{"formula": "Mg2GeO4", "sg": "Fd-3m", "case": "Pb_{Ge}, sublattice concentration 1/8", "xc": "HSE06", "computed width of the largest electronic gap close to E_F [eV]": 4.133, "computed electronic gap between occupied and empty levels [eV]": 4.133, "experiment": "Mg2GeO4 (spinel, Fd-3m): optical gap 5.1 eV (film, spectroscopic ellipsometry)"}
{"formula": "TaWSi4", "sg": "P4/mmm", "case": "(110) surface, 4.6 Å film", "xc": "r2SCAN", "density of electronic states g(E) within roughly 0.2 eV on either side of the Fermi level [states/eV per atom]": 0.615}
{"formula": "Sr2Au3Ga", "sg": "Pmm2", "xc": "r²SCAN+SOC", "density of electronic states g(E) within roughly 0.4 eV on either side of the Fermi level [states/eV per atom]": 0.496}
{"formula": "Hf3ZrAl2", "sg": "P-3m1", "xc": "r2SCAN", "bulk modulus B [GPa]": 115}